First-principles data

r2SCAN+U+rVV10 shifted to the HSE06 gap gives NaTl₃MnCl₆ [#167] a long-wavelength index of refraction of 1.95, an optical permittivity ε_opt of 3.81, a 589 nm refractive index of 2.01, a birefringence Δn at long wavelengths of 0.034, a birefringence (λ = 589 nm) of 0.041 and a V-number of 25.

r2SCAN shifted to the HSE06 gap predicts that Na₅TlF₈ [#82] has a long-wavelength index of refraction of 1.48, an optical permittivity ε_opt of 2.19, a 589 nm refractive index of 1.49, a birefringence Δn at long wavelengths of 0.003, a birefringence (λ = 589 nm) of 0.003 and a V-number of 48.

r2SCAN shifted to the HSE06 gap predicts that CaEuP2O7 [P-1] has a long-wavelength index of refraction of 1.66, an optical permittivity ε_opt of 2.74, a 589 nm refractive index of 1.67, a birefringence Δn at long wavelengths of 0.019, a birefringence (λ = 589 nm) of 0.023 and a V-number of 42.

r2SCAN+U shifted to the HSE06 gap gives Sr2La2Cr3MoO12 [C2/m] a long-wavelength index of refraction of 2.33, an optical permittivity ε_opt of 5.41, a 589 nm refractive index of 2.50, a birefringence Δn at long wavelengths of 0.083, a birefringence (λ = 589 nm) of 0.174 and a threshold energy for direct absorption of 1 per micrometer of 2.29 eV.

r2SCAN+rVV10 shifted to the HSE06 gap predicts that K₃AgMgCl₆ [#166] has a long-wavelength index of refraction of 1.62, an optical permittivity ε_opt of 2.61, a 589 nm refractive index of 1.63, a birefringence Δn at long wavelengths of 0.020, a birefringence (λ = 589 nm) of 0.021 and a V-number of 47.

r2SCAN shifted to the HSE06 gap predicts that LiAgF₆ [#148] has a long-wavelength index of refraction of 1.99, an optical permittivity ε_opt of 3.98, a 589 nm refractive index of 2.12, a birefringence Δn at long wavelengths of 0.028, a birefringence (λ = 589 nm) of 0.037 and a V-number of 10.

r2SCAN+rVV10 shifted to the HSE06 gap gives FrTbCdSe3 [Cmcm] a long-wavelength index of refraction of 2.33, an optical permittivity ε_opt of 5.42, a 589 nm refractive index of 2.48, a birefringence Δn at long wavelengths of 0.117, a birefringence (λ = 589 nm) of 0.152 and a V-number of 11.

r2SCAN shifted to the HSE06 gap gives Pu₂Cl₃F₂ [#12] a long-wavelength index of refraction of 3.43, an optical permittivity ε_opt of 11.8, a 589 nm refractive index of 1.91, a birefringence Δn at long wavelengths of 3.221, a birefringence (λ = 589 nm) of 0.407 and a threshold energy for direct absorption of 1 per micrometer of 0.38 eV.

r2SCAN shifted to the HSE06 gap gives BaF₃ [#166] a long-wavelength index of refraction of 1.95, an optical permittivity ε_opt of 3.79, a 589 nm refractive index of 2.24, a birefringence Δn at long wavelengths of 1.039, a birefringence (λ = 589 nm) of 1.648 and a threshold energy for direct absorption of 1 per micrometer of 2.99 eV.

r2SCAN+U shifted to the HSE06 gap predicts that SnW(PO₄)₂ [#12] has a long-wavelength index of refraction of 1.97, an optical permittivity ε_opt of 3.88, a 589 nm refractive index of 2.04, a birefringence Δn at long wavelengths of 0.090, a birefringence (λ = 589 nm) of 0.113 and a threshold energy for direct absorption of 1 per micrometer of 3.25 eV.

r2SCAN+U shifted to the HSE06 gap gives SrNi2Fe(PO4)3 [Imma] a long-wavelength index of refraction of 1.76, an optical permittivity ε_opt of 3.11, a 589 nm refractive index of 1.80, a birefringence Δn at long wavelengths of 0.013, a birefringence (λ = 589 nm) of 0.027 and a V-number of 26.

r2SCAN shifted to the HSE06 gap gives Sc₂NpO₆ [#136] a long-wavelength index of refraction of 2.14, an optical permittivity ε_opt of 4.58, a 589 nm refractive index of 2.20, a birefringence Δn at long wavelengths of 0.136, a birefringence (λ = 589 nm) of 0.143 and a V-number of 25.

r2SCAN shifted to the HSE06 gap gives CsLiSnO₃ [#11] a long-wavelength index of refraction of 1.81, an optical permittivity ε_opt of 3.27, a 589 nm refractive index of 1.84, a birefringence Δn at long wavelengths of 0.066, a birefringence (λ = 589 nm) of 0.068 and a V-number of 36.

r2SCAN+U+rVV10 shifted to the HSE06 gap gives MgVCl₄ [#10] a long-wavelength index of refraction of 1.78, an optical permittivity ε_opt of 3.16, a 589 nm refractive index of 1.80, a birefringence Δn at long wavelengths of 0.049, a birefringence (λ = 589 nm) of 0.054 and a V-number of 47.

r2SCAN+rVV10 shifted to the HSE06 gap predicts that CrAsSe₃ [#62] has a long-wavelength index of refraction of 3.50, an optical permittivity ε_opt of 12.3, a 589 nm refractive index of 4.21, a birefringence Δn at long wavelengths of 0.202, a birefringence (λ = 589 nm) of 0.568 and a threshold energy for direct absorption of 1 per micrometer of 1.40 eV.

r2SCAN+rVV10 shifted to the HSE06 gap predicts that NaPmTe₂ [#166] has a long-wavelength index of refraction of 2.64, an optical permittivity ε_opt of 6.95, a 589 nm refractive index of 3.01, a birefringence Δn at long wavelengths of 0.172, a birefringence (λ = 589 nm) of 0.316 and a threshold energy for direct absorption of 1 per micrometer of 2.77 eV.

r2SCAN+rVV10 shifted to the HSE06 gap gives Ge(SH)₂S [#44] a long-wavelength index of refraction of 2.13, an optical permittivity ε_opt of 4.55, a 589 nm refractive index of 2.22, a birefringence Δn at long wavelengths of 0.059, a birefringence (λ = 589 nm) of 0.105 and a threshold energy for direct absorption of 1 per micrometer of 2.72 eV.

r2SCAN+rVV10 shifted to the HSE06 gap gives Fr2Ni3Se4 [Fmmm] a long-wavelength index of refraction of 2.52, an optical permittivity ε_opt of 6.35, a 589 nm refractive index of 2.84, a birefringence Δn at long wavelengths of 0.178, a birefringence (λ = 589 nm) of 0.195 and a threshold energy for direct absorption of 1 per micrometer of 2.45 eV.

r2SCAN shifted to the HSE06 gap predicts that La2Ce2O7 [Fd-3m] has a long-wavelength index of refraction of 2.09, an optical permittivity ε_opt of 4.37, a 589 nm refractive index of 2.15, a V-number of 25, a threshold energy for direct absorption of 1 per micrometer of 4.19 eV and a computed offset of the absorption onset above the band gap of 0.18 eV.

r2SCAN shifted to the HSE06 gap gives Ca₃Al₂TiSi₃O₁₃F₂ [#2] a long-wavelength index of refraction of 1.74, an optical permittivity ε_opt of 3.04, a 589 nm refractive index of 1.77, a birefringence Δn at long wavelengths of 0.055, a birefringence (λ = 589 nm) of 0.064 and a V-number of 42.

r2SCAN shifted to the HSE06 gap gives Na5LuMo4O16 [I41/a] a long-wavelength index of refraction of 1.92, an optical permittivity ε_opt of 3.67, a 589 nm refractive index of 1.96, a birefringence Δn at long wavelengths of 0.002, a birefringence (λ = 589 nm) of 0.003 and a V-number of 30.

r2SCAN shifted to the HSE06 gap+SOC predicts that SrBiAuTe₃ [#11] has a long-wavelength index of refraction of 3.93, an optical permittivity ε_opt of 15.5, a 589 nm refractive index of 4.02, a birefringence Δn at long wavelengths of 0.332, a birefringence (λ = 589 nm) of 0.686 and a threshold energy for direct absorption of 1 per micrometer of 0.80 eV.

r2SCAN+U shifted to the HSE06 gap predicts that Ba₄Mn₂PtO₁₀ [#64] has a long-wavelength index of refraction of 2.20, an optical permittivity ε_opt of 4.85, a 589 nm refractive index of 2.29, a birefringence Δn at long wavelengths of 0.077, a birefringence (λ = 589 nm) of 0.076 and a V-number of 16.

r2SCAN+U shifted to the HSE06 gap gives K₂CuMnCl₆ [#139] a long-wavelength index of refraction of 2.21, an optical permittivity ε_opt of 4.90, a 589 nm refractive index of 2.83, a birefringence Δn at long wavelengths of 0.409, a birefringence (λ = 589 nm) of 0.374 and a threshold energy for direct absorption of 1 per micrometer of 1.62 eV.

r2SCAN shifted to the HSE06 gap predicts that BaMg₂N₂ [#139] has a long-wavelength index of refraction of 2.31, an optical permittivity ε_opt of 5.34, a 589 nm refractive index of 2.45, a birefringence Δn at long wavelengths of 0.112, a birefringence (λ = 589 nm) of 0.144 and a threshold energy for direct absorption of 1 per micrometer of 2.84 eV.

r2SCAN+rVV10 shifted to the HSE06 gap gives KTlBeBr4 [P21/m] a long-wavelength index of refraction of 1.89, an optical permittivity ε_opt of 3.58, a 589 nm refractive index of 1.94, a birefringence Δn at long wavelengths of 0.032, a birefringence (λ = 589 nm) of 0.037 and a V-number of 27.

r2SCAN shifted to the HSE06 gap gives ordered Na₀.₅Li₀.₅TaS₂ [#164] a long-wavelength index of refraction of 3.18, an optical permittivity ε_opt of 10.1, a 589 nm refractive index of 4.56, a birefringence Δn at long wavelengths of 0.719, a birefringence (λ = 589 nm) of 2.252 and a threshold energy for direct absorption of 1 per micrometer of 2.05 eV.

r2SCAN shifted to the HSE06 gap gives SrGaIrO5 [C2/c] a long-wavelength index of refraction of 2.74, an optical permittivity ε_opt of 7.53, a 589 nm refractive index of 2.71, a birefringence Δn at long wavelengths of 0.797, a birefringence (λ = 589 nm) of 0.770 and a threshold energy for direct absorption of 1 per micrometer of 1.54 eV.

r2SCAN shifted to the HSE06 gap gives Li₂MnS₃ [#12] a long-wavelength index of refraction of 3.28, an optical permittivity ε_opt of 10.8, a 589 nm refractive index of 3.54, a birefringence Δn at long wavelengths of 0.451, a birefringence (λ = 589 nm) of 0.769 and a threshold energy for direct absorption of 1 per micrometer of 1.51 eV.

r2SCAN shifted to the HSE06 gap predicts that Li6NI2F [Pmmn] has a long-wavelength index of refraction of 1.97, an optical permittivity ε_opt of 3.88, a 589 nm refractive index of 2.06, a birefringence Δn at long wavelengths of 0.038, a birefringence (λ = 589 nm) of 0.053 and a V-number of 14.

r2SCAN shifted to the HSE06 gap gives Hf₂N₂S [#71] a long-wavelength index of refraction of 2.58, an optical permittivity ε_opt of 6.65, a 589 nm refractive index of 2.71, a birefringence Δn at long wavelengths of 0.323, a birefringence (λ = 589 nm) of 0.398 and a V-number of 15.

r2SCAN+rVV10 shifted to the HSE06 gap gives Cs₂NaTl₃Br₆ [#12] a long-wavelength index of refraction of 1.90, an optical permittivity ε_opt of 3.60, a 589 nm refractive index of 1.96, a birefringence Δn at long wavelengths of 0.017, a birefringence (λ = 589 nm) of 0.020 and a V-number of 21.